La$_{6}$FeCl$_{11}$ [No. 12] by r2SCAN+rVV10 → electron density of states mass 12 m_e, effective density of conduction states at 300 K 1.1e+21 per cm³, distance to the next conduction band of its spin 0.71 eV, hole mass 18 m_e, hole density of states mass 9.9 m_e, effective density of valence states at 300 K 7.9e+20 per cm³
K$_{3}$La(BO$_{3}$)$_{2}$ [No. 58] by DFT (r2SCAN) → mean Bader basin volume (K) 20.3 Å³, mean Bader basin volume (La) 18.4 Å³, mean Bader basin volume (B) 1.8 Å³, mean Bader basin volume (O) 18.1 Å³